Calculated properties

At the an independent-particle absorption spectrum (r2SCAN, shifted to HSE06's gap) level, BiGeO₆Sb (space group P312) (gap: HSE06, wavelength: 589, thickness: 500) shows a ν_d of 25.8.

According to an independent-particle absorption spectrum (r2SCAN, shifted to HSE06's gap), CaHN (space group R3m) (gap: HSE06, wavelength: 589, thickness: 500) has a ν_d of 21.5.

At the an independent-particle absorption spectrum (r2SCAN+rVV10, shifted to HSE06's gap) level, F₃RbSn (space group R3m) (remark: on HSE06's gap) shows a ν_d of 22.1 and an optical absorption coefficient α at 240 nm of 21.18 per μm.

According to an independent-particle absorption spectrum (r2SCAN+rVV10, shifted to HSE06's gap), Ba(N3)Cl (space group P21/m) (gap: HSE06, wavelength: 589, thickness: 500) has a ν_d of 30.9.

According to an independent-particle absorption spectrum (r2SCAN, shifted to HSE06's gap), Ca₂F₂O₂ (space group P-3m1) (gap: HSE06, wavelength: 589, thickness: 500) has a ν_d of 70.0.